Computed values

With vdW-DF, we obtain for iron nitride (Fe3N2) (I4/mmm) (FM ordering) an electronic DOS in a window of about ±0.4 eV centered on the Fermi energy of 0.885 states/eV per atom, a spin polarisation near the Fermi level of -21.77 % and a maximum site-projected spin moment of 2.506 Bohr magnetons.

Calculations on strontium copper oxide (SrCu2O3) (Pmmn) (-2% uniaxial deformation along [001]) with PBEsol+DMFT yield a maximum long-time d-shell magnetic moment in the paramagnetic phase of 0.793 Bohr magnetons and a largest instantaneous d-shell magnetic moment of 0.920 Bohr magnetons.

With DFT-PBEsol, we obtain for In3Ga2P2Bi3 (R3m) a formation energy from the elements of 0.04 eV atom⁻¹.

With DFT-r2SCAN, we obtain for cadmium magnesium oxide (CdMgO2) (I-42d) a volume of 13.9 Å³ per atom.

With DFT-PBEsol, we obtain for calcium lanthanum platinum silicide (CaLaPt2Si4) (Amm2) an electronic DOS in a window of about ±0.2 eV centered on the Fermi energy of 0.389 states/eV per atom, a Hill shear modulus of 51.82 GPa, a polycrystalline Young's modulus (Hill) of 135.5 GPa, a ν_VRH of 0.307, an aggregate compressional wave velocity VP of 4.975 km/s and an isotropic aggregate VS of 2.625 km/s.

With AM05, we obtain for V (Im-3m) (-1% biaxial strain in the (111) plane) an electronic DOS in a window of about ±0.2 eV centered on the Fermi energy of 1.741 states/eV per atom, an average band velocity magnitude at EF of 4.039 10⁵ m/s, an elastic strain energy of 0.418 meV per atom and an average of the two in-plane principal stresses (tension taken as positive) of -1.190 GPa.

Calculations on lead silver tin sulfide (PbAg2SnS4) (I222) with AM05 (remark: doubtful: it relaxed to a cell whose proportions differ from the given one's by over 8%) yield a volume of 23.4 Å³ per atom.

Calculations on Ba3AsClBr2 (P4/mmm) with TM yield an electron band mass of 0.39 m_e.

Experiment gives AgInSe2 (chalcopyrite, I-42d) a bulk modulus of 42 GPa. Calculations on silver indium selenide (AgInSe2) (Fd-3m) with PET-MAD-S 1.6 (machine-learned potential) yield an incompressibility of 65 GPa.

With PBEsol+DMFT, we obtain for NiSi2P3 (Imm2) (-1.5% uniaxial deformation along [001]) a maximum long-time d-shell magnetic moment in the paramagnetic phase of 0.097 Bohr magnetons, a largest instantaneous d-shell magnetic moment of 0.983 Bohr magnetons and a quasiparticle mass renormalization of 1.257.

Calculations on tungsten tantalum boride (W3TaB4) (Amm2) ((100)-plane biaxial strain: +2%) with PET-MAD-S 1.6 (machine-learned potential) yield a volume of 10.8 Å³ per atom.

With rev-vdW-DF2, we obtain for titanium zirconium platinum sulfide (TiZrPtS6) (P3m1) (at 2 GPa) a volume of 19.0 Å³ per atom.

With AM05, we obtain for the Cr-Ir compound CrIr2 (C2/m) (remark: doubtful: it includes the strain energy of another functional's geometry) a formation energy from the elements of -0.19 eV atom⁻¹.

Calculations on AuC2N3 (Cmcm) with HSE06+D3(BJ) (remark: doubtful: it includes the strain energy of another functional's geometry) yield a formation energy from the elements of 0.49 eV atom⁻¹.

With PBEsol+SOC, we obtain for Cr2SbTe6 (P-31m) a total magnetic moment per atom of 0.52 Bohr magnetons per atom.

Calculations on Ba5As2OSe (P4/mmm) with DFT-HSE06 yield a ρ_calc of 4.983 g cm⁻³, an average nearest-neighbour interatomic distance of 3.026 Å, a lattice parameter a of 5.059 Å, a c of 12.13 Å and a mean distance d_avg of the 9 nearest atoms from the As site of 3.573 Å.

Calculations on zirconium molybdenum chromium carbide (Zr2Mo2CrC5) (R3m) (-2% uniaxial deformation along [0001]) with DFT-r2SCAN yield an average strain perpendicular to the loading direction of 0.497 %.

Calculations on the Fe-Co-Pd compound Fe2Co2Pd3 (R3m) with SOGGA yield a total magnetic moment per atom of 1.41 Bohr magnetons per atom.

Calculations on Sn6SSe4Te (Cm) (at 4.5 GPa) with DFT-r2SCAN yield a calculated bandgap of 0.00 eV.

With DFT-PBEsol, we obtain for cesium gadolinium telluride (CsGdTe2) (P63/mmc) a ρ_calc of 5.884 g cm⁻³, an average nearest-neighbour interatomic distance of 3.262 Å, a lattice parameter a of 4.507 Å, a c of 17.50 Å and a mean distance d_avg of the 3 nearest atoms from the Te site of 3.102 Å.

Measurements on CsBr (Pm-3m) find a band gap of 7.18 eV. With GW (G0W0 from r2SCAN), we obtain for B2 CsBr a calculated minimum direct energy gap of 6.977 eV.

With SevenNet-0 (machine-learned potential), we obtain for GeSi3 (P-4m2) a formation energy from the elements of 0.00 eV atom⁻¹.

Calculations on Ta2TiSiC4 (P3m1) (P3m1 chemical order, 30% hetero-pairs) with HSEsol (remark: doubtful: it includes the strain energy of another functional's geometry) yield an energy difference ΔE with respect to the P3m1 arrangement having 40% dissimilar-atom pairs of -12.46 meV per atom.

With DFT (LDA), we obtain for half-Heusler TiPtSn (F-43m) a calculated bandgap of 0.79 eV.